Crystal & Case & Theory & Remark & Result \\
\hline
baddeleyite (ZrO2) & Sr_Zr center, spin magnetic moments of 0 and 1 μB in charge states 0 and -1, respectively, metastable in charge state -1 & DD-r2SCAN & one charge is never the lowest (negative U); such values missed their lab check & vertical emission energy if radiative (electron capture at charge 0) 0.15 eV \\
bare Mo(110) surface & C atom (bonded to 2 H, N and C; one of 4 alike) of intact adsorbed Zr(NEtMe)4, at a coverage of 0.65/nm² & r2SCAN ΔSCF on r2SCAN+rVV10 geometries & not checked against measurements & core-level C 1s binding-energy shift (relative to C bonded to 2 H, N and C in gaseous Zr(NEtMe)4, after adding the adsorbate-free surface's work function) -0.53 eV; initial-state part of the C 1s shift (relative to C bonded to 2 H, N and C in gaseous Zr(NEtMe)4, after adding the adsorbate-free surface's work function) 1.93 eV; final-state (screening) part of the C 1s shift (relative to C bonded to 2 H, N and C in gaseous Zr(NEtMe)4, after adding the adsorbate-free surface's work function) -2.46 eV \\
hydrogenated a-SiCN containing 21 atom % H (Si46N32C26H28 supercell) & reaction Si-H + HBr → Si-Br + H2 of one molecule with one Si-H bond, at one 1.49 Å bond picked for a low transition state, with the attacked Si bonded to H at 1.49, N at 1.81, C at 1.94 and C at 2.13 Å, and the leaving H to 1 Si & transition-state theory on r2SCAN+rVV10 & not checked against measurements; the glass is a bond-switching model; the highest of 2 saddles; no tunnelling or back reaction & log10 of the prefactor in s⁻¹ (including the zero-point term, 25 °C) 13.0; log10 of the prefactor in s⁻¹ (including the zero-point term, 400 °C) 13.1; log10 of the prefactor in s⁻¹ (including the zero-point term, 900 °C) 13.2 \\
excess La atom in non-crystalline Cu50Ta50 & geometry-optimized from the largest cavities, site average & r2SCAN & a learned potential made the glass & Bader charge of La (at the easiest hop's saddle) 1.04 e; Bader volume of La (at the easiest hop's saddle) 19.2 Å³; magnetic moment of La (at the easiest hop's saddle) 0 μB; distance from La to its nearest atom (at the easiest hop's saddle) 2.62 Å \\